Calculated properties

Task: estimate the DFT (PBEsol) result for the band of the O-H stretch of OH bonded to Hf (the 3rd highest in wavenumber of 3 such; one mode per cell) at the reacting site before the step Hf-O-H* + AlMe3 → Hf-O-AlMe2* + CH4 (earlier: HfCl4 binds at O-H and loses Cl as HCl, then H2O replaces the grafted group's Cl with OH, releasing HCl (three times)) on hydroxylated (101) face of α-cristobalite SiO2 with 4.9 OH nm⁻² present as single silanols (1.6 nm² cell) (remark: not checked against measurements; rough, from few k-points).
Answer: in-plane IR intensity per cell (x + y) 51 km/mol

Task: estimate the DFT (PBEsol) result for the band of the O-H stretch of OH bonded to Ga (one mode per cell) at the reacting site before the step O-H* + O-ZnEt* → (O)2Zn* + C2H6 (earlier: ZnEt2 binds at O-H and loses Et as C2H6) on amorphous InGaZnO4 with 6.9 OH/nm² (1.2 nm² cell) (remark: not checked against measurements; one small patch, and a learned potential made the glass; rough, from few k-points).
Answer: in-plane IR intensity per cell (x + y) 15 km/mol

Q: What does r2SCAN+rVV10 give for the band of the scissor of SiH2 bonded to Cl and Ge (one mode per cell) at the reacting site after the step SiH2Cl2(g) → SiH2Cl* + Cl* (at the two atoms of one dimer (bare Si and bare Ge)) on H/Si(001)-(2×1) (fully covered apart from the reacting sites) (2.4 nm² cell) (remark: not checked against measurements; the product may have lower forms)?
A: The integrated IR absorption intensity per cell, polarised along the surface normal is 1.1 km/mol.

Q: What does r2SCAN+rVV10 give for the band of the twist of CH2 bonded to C and Si (mixed with the rock of CH3 bonded to C; one mode per cell) at the reacting site after the step O-H* + Si(nPr)Cl3 → O-Si(nPr)Cl2* + HCl on hydroxylated α-Al2O3(0001) with a bridging OH density of 15.3 nm⁻² (1.4 nm² cell) (remark: not checked against measurements; the product may have lower forms)?
A: The integrated IR absorption intensity per cell, polarised along the surface normal is 19 km/mol.

Task: estimate the rev-vdW-DF2 result for the band of the torsion of NH2 bonded to Al (mixed with the wag of NH2 bonded to Al; one mode per cell) at the reacting site after the step N-H* + N-Hf(NH2)3* → (N)2Hf(NH2)2* + NH3 (earlier: HfCl4 binds at N-H and loses Cl as HCl, then NH3 replaces the grafted group's Cl with NH2, releasing HCl (three times)) on AlN(10-10), with one NH2 on each top Al and one H on each top N (0.9 nm² cell) (remark: not checked against measurements; the product may have lower forms; less sure, as it couples to atoms that were held).
Answer: integrated IR absorption intensity per cell, polarised along the surface normal 5.0 km/mol

Task: estimate the rev-vdW-DF2 result for the band of the rock of CH3 bonded to N (the 2nd highest in wavenumber of 4 such; one mode per cell) at the reacting site before the step NMe2* + H* → HNMe2 (earlier: HNMe2 dissociates at a bond to H) on Mo(110) (clean) (1.1 nm² cell) (remark: not checked against measurements).
Answer: integrated IR absorption intensity per cell, polarised along the surface normal 0.0 km/mol

Q: What does DFT (PBEsol) give for the band of the Si-O stretch of OH bonded to Si (mixed with the bend of OH bonded to Si; motion of the slab's own bonds; the higher in wavenumber of 2 such; 2 modes per cell) at the reacting site before the step O-H* + SiMe3(NMe2) → O-SiMe3* + HNMe2 on Si0.5Ge0.5(100), with OH on each dimer's Si and H on its Ge, on alternate sides of the row (1.2 nm² cell) (remark: not checked against measurements; one random arrangement of the alloy)?
A: The integrated IR absorption intensity per cell, polarised along the surface normal is 1.5 km/mol.

Q: What does r2SCAN+rVV10 give for the band of the C-H stretch of CH bonded to two C and Ru (5 modes per cell) at the reacting site after the step RuCp2 → Ru(C5H5)* + C5H5* on O/Ir(111) at θ = 1/4 ML, fcc hollow sites, (2×2) (1.0 nm² cell) (remark: not checked against measurements; the product may have lower forms)?
A: The integrated IR absorption intensity per cell, polarised along the surface normal is 1.8 km/mol.

Q: What does rev-vdW-DF2 give for the band of the Hf-O stretch of OH bonded to two Hf (mixed with the bend of OH bonded to two Hf; antisymmetric Hf-O stretch of O bonded to four Hf; the lower in wavenumber of 2 such; one mode per cell) at the reacting site before the step O-H* + O-Hf(OH)3* → (O)2Hf(OH)2* + H2O (earlier: HfCl4 binds at O-H and loses Cl as HCl, then H2O replaces the grafted group's Cl with OH, releasing HCl (three times)) on hydroxylated m-HfO2(-111) (2.3 terminal OH and 2.3 μ-OH per nm²) (1.3 nm² cell) (remark: not checked against measurements; less sure, as it couples to atoms that were held)?
A: The integrated IR absorption intensity per cell, polarised along the surface normal is 1.4 km/mol.

Q: What does r2SCAN+rVV10 give for the band of the Hf-Cl stretch of Cl bonded to Hf (the higher in wavenumber of 2 such; one mode per cell) at the reacting site after the step HfCl4 → HfCl3* + Cl* on bare InAs(110) (1.6 nm² cell) (remark: not checked against measurements; noisy force constants; the product may have lower forms)?
A: The integrated IR absorption intensity per cell, polarised along the surface normal is 28 km/mol.

Q: What does DFT (PBEsol) give for the band of the N-C stretch of CH3 bonded to N (mixed with the C-C stretch of CH3 bonded to C; the 3rd highest in wavenumber of 3 such; 3 modes per cell) at the reacting site after the step Hf(NEtMe)4 → Hf(NEtMe)3* + NEtMe* on bare Ge(100), with buckled dimers (p(2×2)) (1.3 nm² cell) (remark: not checked against measurements; another conformer than in r2SCAN+rVV10; the product may have lower forms; rough, from few k-points)?
A: The in-plane IR intensity per cell (x + y) is 240 km/mol.

Q: What does DFT (PBEsol) give for the band of the Ru-C stretch of C bonded to O and Ru (2 modes per cell) at the reacting site after the step W(CO)5* → W(CO)4* + CO* (earlier: W(CO)6 dissociates at its bond to CO) on Ru(0001) (clean) (1.0 nm² cell) (remark: not checked against measurements; the product may have lower forms)?
A: The integrated IR absorption intensity per cell, polarised along the surface normal is 0.9 km/mol.

Task: estimate the rev-vdW-DF2 result for the band of the skeletal bend at C bonded to three C and N (mixed with the skeletal bend at Mo bonded to four N; rock of CH3 bonded to C; one mode per cell) at the reacting site after the step N-H* + Mo(NtBu)2(NMe2)2 → N-Mo(NtBu)2(NMe2)* + HNMe2 on β-Si3N4(0001) with 6.0 NH2 and 6.0 NH per nm² (1.5 nm² cell) (remark: not checked against measurements; the product may have lower forms).
Answer: integrated IR absorption intensity per cell, polarised along the surface normal 0.5 km/mol

Q: What does rev-vdW-DF2 give for the band of the up-and-down vibration of H bonded to three Rh (one mode per cell) at the reacting site before the step Et* + H* → C2H6 (earlier: C2H6 dissociates at a bond to H) on Rh(111) (clean) (1.0 nm² cell) (remark: not checked against measurements)?
A: The integrated IR absorption intensity per cell, polarised along the surface normal is 0.1 km/mol.